formula	space group	case	method	remark	result	lab value
BAl3Sb4	Pmm2	P = 3 GPa	r2SCAN meta-GGA	-	density of states within about 0.2 eV of the Fermi level 0.285 states/eV per atom	-
strontium hafnium lead oxide (Sr2HfPbO6)	Fm-3m	P = 4.5 GPa	r2SCAN meta-GGA	doubtful	hole mass (harmonic mean over directions) 1.233 m_e	-
Co-Pt-Cu compound Co2PtCu4	R3m	(0001)-plane biaxial strain: -3.6%	DFT (PBEsol)	-	lattice constant a 2.485 Å; lattice constant c 44.47 Å; density 11.88 g/cm³; mean distance to the nearest neighbour 2.485 Å; shortest distance from Co to its first shell of neighbours 2.485 Å; longest distance from Co to its first shell of neighbours 2.635 Å	-
hafnium zirconium oxide (HfZrO4)	P-4m2	-	r2SCAN meta-GGA	doubtful	hole mass (harmonic mean over directions) 1.308 m_e	-
aluminum gallium phosphide (AlGaP2)	P3m1	-	r2SCAN+D3(BJ)-ATM	-	volume 20.2 Å³ per atom	-
potassium lutetium silver iodide (K2LuAgI6)	Fm-3m	-	vdW-DF2	doubtful: it includes the strain energy of another functional's geometry	formation energy -1.59 eV per atom	-
AgLiCSe3	Cc	P = 6 GPa	HSE06+D3(BJ)	-	calculated band gap 1.40 eV	-
GeSi3C3Sn	P3m1	-0.8% uniaxial strain along [11-20]	DFT (PBE)	-	volume 14.2 Å³ per atom	-
W-Mo compound WMo	Cmmm	(010)-plane biaxial strain: +3%	DFT-LDA	-	lattice constant a 3.223 Å; lattice constant b 4.310 Å; lattice constant c 4.565 Å; density 14.66 g/cm³; mean distance to the nearest neighbour 2.691 Å; shortest distance from Mo to its first shell of neighbours 2.691 Å	-
Cd4HgS5	P3m1	-1.6% uniaxial strain along [0001]	DFT (PBEsol)	-	mean transverse strain 0.533 %	-
wurtzite MgO	-	lattice fixed to that of ZnO	PET-OMAD-S (machine-learned potential)	-	elastic constant C44 44.94 GPa; Poisson's ratio (Hill average) 0.323; longitudinal speed of sound in a polycrystal 8.153 km/s; transverse speed of sound in a polycrystal 4.172 km/s; elastic Debye temperature 611.0 K	unstrained MgO (Fm-3m): Poisson's ratio = 0.18 (298 K), Debye temperature = 946 K (calorimetric, low-temperature limit); unstrained MgO (periclase, Fm-3m): transverse speed of sound = 5.964 km/s (polycrystal, 307.6 K); unstrained MgO (rock salt, Fm-3m): longitudinal speed of sound = 9.709 km/s (293 K, Hill average of single-crystal constants, resonance)
Ba2SnTiO6	P4/mmm	on the lattice of Pb2SnTiO6	DFT (PBE)	doubtful	hole mass (harmonic mean over directions) 1.113 m_e	-